DFT results

We ran PBEsol+U on a neutral Mn vacancy in NaMnO2 (space group P-1) (32-atom cell) and found that its total magnetic moment per cell is 5 μ_B and its maximum site-projected spin moment is 3.759 μ_B. When V_Se⁰ in FeKSe₂ (space group C2) (supercell of 32 atoms) is calculated with DFT (PBEsol), the total magnetic moment per cell is 0.000 μ_B and the maximum site-projected spin moment is 2.673 μ_B. We ran DFT (PBEsol) on V_Au⁰ in AuRbSe (space group Cmcm) (biaxial ε∥ = +1.5% on (001), 24 atoms/cell) (remark: doubtful: the moment doesn't fit the electron count, so bands are partly filled on this k-mesh) and found that its total magnetic moment per cell is 0.757 μ_B and its maximum site-projected spin moment is 0.081 μ_B. We ran DFT (PBEsol) on Hᵢ⁰ in cubic K₂SiF₆ (space group Fm-3m) (supercell of 36 atoms) and found that its total magnetic moment per cell is 1 μ_B.